TaNiO4 in I4_1md, double counting: following, kelvin: 600 | r2SCAN+DMFT at 600 K | proportion of states on the magnetic ions at the poorer edge of the DMFT band gap, defined as 0 if the gap is absent or set by a broad band 0.00 %